formula & system & method & remark & shortest bond length between an Si atom of the adsorbate and an F atom of the surface [Å] & largest change in Si-N bond length on adsorption [Å] & largest change in Si-H bond length on adsorption [Å] & largest change in C-N bond length on adsorption [Å] \\
\hline
SiH$_3$(NiPr$_2$) on C-type (bixbyite) In$_2$O$_3$(111) after fluorination to 3.4 bridging F per square nanometre & molecular adsorption, coverage 0.56 nm⁻² & r²SCAN+rVV10 & at best metastable, as a reacted form is lower in r2SCAN+rVV10; a bond of the surface opens & 1.94 & 0.081 & 0.036 & 0.014 \\